We ran optB86b-vdW on r²SCAN geometries on vacancy-mediated Os diffusion in orthorhombic IrSi (Pnma, orthorhombic) (Ir sublattice, paired with V_Ir, lattice parameters b < a < c) (remark: not checked against measurements) and found that its solute–vacancy binding enthalpy at 0 K (positive when the pair is bound) is 0.07 eV.

When vacancy-mediated Sb diffusion in orthorhombic Mo2C (Pbcn, orthorhombic) (substituting for Mo, with an Mo vacancy partner, cell setting a < c < b) is calculated with PBEsol on r²SCAN geometries (remark: not checked against measurements; the host rearranges differently round the pair and the lone vacancy), the solute–vacancy binding enthalpy at 0 K (positive when the pair is bound) is 2.11 eV.

We ran r²SCAN on vacancy-mediated Re diffusion in orthorhombic TiSi (Pnma, orthorhombic) (substituting for Ti, with an Ti vacancy partner, cell setting b < c < a) (remark: not checked against measurements) and found that its solute–vacancy binding enthalpy at 0 K (positive when the pair is bound) is 0.47 eV.

We ran r²SCAN on vacancy-mediated Li diffusion in cubic AlIr (Pm-3m, cubic) (substitutional on the Al site, paired with V_Al) (remark: not checked against measurements; the ideal crystal is unstable in this method; may not be converged with the cell's size) and found that its solute–vacancy binding enthalpy at 0 K (positive when the pair is bound) is -0.35 eV.

When vacancy-mediated Hf diffusion in cubic AlOs (Pm-3m, cubic) (substitutional on the Al site, paired with V_Al) is calculated with r²SCAN (remark: not checked against measurements; in the lowest pair an atom of Os has filled the Al vacancy and left its own site empty), the solute–vacancy binding enthalpy at 0 K (positive when the pair is bound) is 0.15 eV.

We ran RPBE on r²SCAN geometries on vacancy-mediated Cd diffusion in cubic TiN (Fm-3m, cubic) (substitutional on the N site, paired with V_N) (remark: not checked against measurements) and found that its solute–vacancy binding enthalpy at 0 K (positive when the pair is bound) is 0.06 eV.

When vacancy-mediated Fe diffusion in hexagonal AlTi2C (P6_3/mmc, hexagonal) (substitutional on the Al site, paired with V_Al) is calculated with r²SCAN (remark: not checked against measurements), the solute–vacancy binding enthalpy at 0 K (positive when the pair is bound) is 0.10 eV.

We ran PBEsol on r²SCAN geometries on vacancy-mediated Rh diffusion in cubic HfN (Fm-3m, cubic) (substitutional on the Hf site, paired with V_Hf) (remark: not checked against measurements) and found that its solute–vacancy binding enthalpy at 0 K (positive when the pair is bound) is -0.05 eV.

When vacancy-mediated Os diffusion in trigonal V2N (P-31m, trigonal) (on the V sublattice, in a pair with one V vacancy) is calculated with RPBE on r²SCAN geometries (remark: not checked against measurements), the solute–vacancy binding enthalpy at 0 K (positive when the pair is bound) is 0.48 eV.

When vacancy-mediated Rh diffusion in trigonal Ta2N (P-31m, trigonal) (substitutional on the Ta site, paired with V_Ta) is calculated with PBEsol on r²SCAN geometries (remark: not checked against measurements), the solute–vacancy binding enthalpy at 0 K (positive when the pair is bound) is 0.47 eV.

We ran r²SCAN on vacancy-mediated W diffusion in tetragonal Al3Ru2 (I4/mmm, tetragonal) (substitutional on the Ru site, paired with V_Ru) (remark: not checked against measurements) and found that its solute–vacancy binding enthalpy at 0 K (positive when the pair is bound) is 0.22 eV.

We ran optB86b-vdW on r²SCAN geometries on vacancy-mediated Rh diffusion in hexagonal TaN (P-62m, hexagonal) (substitutional on the Ta site, paired with V_Ta) (remark: not checked against measurements; may not be converged with the cell's size) and found that its solute–vacancy binding enthalpy at 0 K (positive when the pair is bound) is -0.06 eV.

We ran RPBE on r²SCAN geometries on vacancy-mediated Au diffusion in orthorhombic RhSi (Pnma, orthorhombic) (Rh sublattice, paired with V_Rh, lattice parameters b < a < c) (remark: not checked against measurements) and found that its solute–vacancy binding enthalpy at 0 K (positive when the pair is bound) is 0.33 eV.

We ran RPBE on r²SCAN geometries on vacancy-mediated Ti diffusion in cubic ZrC (Fm-3m, cubic) (substitutional on the Zr site, paired with V_Zr) (remark: not checked against measurements) and found that its solute–vacancy binding enthalpy at 0 K (positive when the pair is bound) is 0.59 eV.

When vacancy-mediated Zn diffusion in cubic AlRh (Pm-3m, cubic) (substitutional on the Rh site, paired with V_Rh) is calculated with optB86b-vdW on r²SCAN geometries (remark: not checked against measurements), the solute–vacancy binding enthalpy at 0 K (positive when the pair is bound) is 0.13 eV.

When vacancy-mediated Re diffusion in hexagonal NbB2 (P6/mmm, hexagonal) (substitutional on the Nb site, paired with V_Nb) is calculated with r²SCAN (remark: not checked against measurements; the ideal crystal is unstable in this method), the solute–vacancy binding enthalpy at 0 K (positive when the pair is bound) is 0.15 eV.